loss of O⁺ from gas-phase CrO2F2⁺ leaving neutral CrOF2
functional: ωB97M-V//ωB97X-D3(BJ)
remark: not checked against measurements; unsure, as CCSD(T) disagrees; the double hybrid and the other functionals disagree; spin-contaminated
dissociation energy at 0 K: 4.78 eV

the gas-phase dissociation ReO3F⁺ → ReO3 + F⁺
functional: ωB97M-V//ωB97X-D3(BJ)
remark: not checked against measurements
dissociation energy at 0 K: 10.53 eV

gas-phase dissociation Zr(CH2Ph)Cl3⁻ (rearranged) → ZrCl3⁻ + CH2Ph
functional: ωB97M-V//ωB97X-D3(BJ)
remark: not checked against measurements; a ground state's spin is unsure
dissociation energy at 0 K: 2.63 eV

gas-phase dissociation SiMe(OMe)⁺ → Si(OMe) + CH3⁺
functional: ωB97M-V//ωB97X-D3(BJ)
remark: not checked against measurements
dissociation energy at 0 K: 5.03 eV

the gas-phase dissociation CoCl2(OMe2)⁻ (in loosely held pieces) → CoCl(OMe2) + Cl⁻
functional: ωB97M-V//ωB97X-D3(BJ)
remark: not checked against measurements
dissociation energy at 0 K: 2.09 eV

gas-phase dissociation SiMe2(OMe)2⁺ → SiMe(OMe)2⁺ + CH3
functional: ωB97M-V//ωB97X-D3(BJ)
remark: not checked against measurements
dissociation energy at 0 K: 0.69 eV

gas-phase fragmentation of the AsHBr⁻ anion to Br⁻ and neutral AsH
functional: ωB97M-V//ωB97X-D3(BJ)
remark: not checked against measurements
dissociation energy at 0 K: 0.92 eV

gas-phase dissociation SeEtCl⁻ → SeEt + Cl⁻
functional: ωB97M-V//ωB97X-D3(BJ)
remark: not checked against measurements
dissociation energy at 0 K: 0.54 eV

the gas-phase dissociation CF3OCHF2⁻ (in loosely held pieces) → CHF2O + CF3⁻, parent molecule: difluoromethyl trifluoromethyl ether
functional: ωB97M-V//ωB97X-D3(BJ)
remark: not checked against measurements
dissociation energy at 0 K: 3.07 eV

gas-phase fragmentation of the AsCl2Br⁻ anion to Cl⁻ and neutral AsClBr
functional: ωB97M-V//ωB97X-D3(BJ)
remark: not checked against measurements
dissociation energy at 0 K: 1.42 eV

gas-phase dissociation SnCl4(NHMe2)⁻ → SnCl3(NHMe2)⁻ + Cl
functional: ωB97M-V//ωB97X-D3(BJ)
remark: not checked against measurements
dissociation energy at 0 K: 2.08 eV

the gas-phase dissociation GaH3(C2H4)⁺ (rearranged) → GaH3 + C2H4⁺
functional: ωB97M-V//ωB97X-D3(BJ)
remark: not checked against measurements
dissociation energy at 0 K: 2.61 eV